DFT results

compound	symmetry	system	method	remark	result
GdCo2B2	-	(101) film, about 10 Å thick, with Pt for the outermost Co	HSEsol	-	density of states within about 0.2 eV of the Fermi level 0.330 states/eV per atom; spin polarisation near the Fermi level 45.68 %; largest spin moment on one atom 7.136 μB
titanium tantalum antimonide TiTaSb	I4/mmm	-	r²SCAN+SOC	-	density of states within about 0.2 eV of the Fermi level 0.555 states/eV per atom
intermetallic MoIr$_2$(001)	Cmcm	slab thickness = 10.9 Å	DFT-PBEsol	-	density of states within about 0.2 eV of the Fermi level 0.895 states/eV per atom
intermetallic MnCoSn$_4$(100)	I422	slab thickness = 12.9 Å	DFT (LDA)	-	density of states within about 0.2 eV of the Fermi level 0.653 states/eV per atom; spin polarisation near the Fermi level -28.46 %; largest spin moment on one atom 2.869 μB
intermetallic TiV$_5$(100)	Cmmm	slab thickness = 6.5 Å	DFT (r2SCAN)	-	density of states within about 0.2 eV of the Fermi level 1.609 states/eV per atom
Sc4NbCo5	P4/mmm	-	hybrid DFT (HSE06)	-	density of states within about 0.2 eV of the Fermi level 0.368 states/eV per atom; spin polarisation near the Fermi level 26.30 %; largest spin moment on one atom 1.671 μB
NiSe (nickel selenide)	R-3m	2D slab, 3-layer-thick film	DFT (r2SCAN)	-	density of states within about 0.2 eV of the Fermi level 0.744 states/eV per atom
A15 chromium(001)	-	slab thickness = 8.4 Å	hybrid DFT (HSE06)	-	density of states within about 0.2 eV of the Fermi level 0.812 states/eV per atom
intermetallic AgInSn(110)	F-43m	slab thickness = 4.7 Å	GAM	-	density of states within about 0.2 eV of the Fermi level 0.458 states/eV per atom
lanthanum rhodium palladium silicide LaRhPdSi$_2$	I-4m2	(100) surface, slab thickness = 6.2 Å	hybrid DFT (HSE06)	-	density of states within about 0.2 eV of the Fermi level 0.499 states/eV per atom
intermetallic Ca$_5$ZnIn$_4$	-	(110)-oriented slab, about 8 Å thick, with thallium in place of the outermost indium	hybrid DFT (HSE06)	-	density of states within about 0.2 eV of the Fermi level 0.575 states/eV per atom
SrRh2O6	P-31m	(11-20) surface, 10.4 Å film	DFT-PBEsol	-	density of states within about 0.2 eV of the Fermi level 0.597 states/eV per atom; spin polarisation near the Fermi level -13.14 %; largest spin moment on one atom 0.166 μB
intermetallic La$_8$Ag$_2$Al(010)	C2/m	slab thickness = 7.7 Å	hybrid DFT (HSE06)	doubtful: the cells may differ in a second way, such as a distortion that only some of them made, so their differences needn't come from the stated change	density of states within about 0.2 eV of the Fermi level 1.003 states/eV per atom
titanium cobalt sulfide Ti$_6$CoS$_2$	P-62m	(10-10) surface, slab thickness = 5.8 Å	hybrid DFT (HSE06)	-	density of states within about 0.2 eV of the Fermi level 0.797 states/eV per atom
intermetallic YFe$_4$Sn$_6$	-	(001)-oriented slab, thickness ≈ 9 Å, indices referred to the ordered cell	AM05	-	density of states within about 0.2 eV of the Fermi level 0.784 states/eV per atom; spin polarisation near the Fermi level -31.13 %; largest spin moment on one atom 1.837 μB
intermetallic Y$_6$PtZn$_5$(010)	Cmmm	slab thickness = 22.3 Å	HSE12s	-	density of states within about 0.2 eV of the Fermi level 0.622 states/eV per atom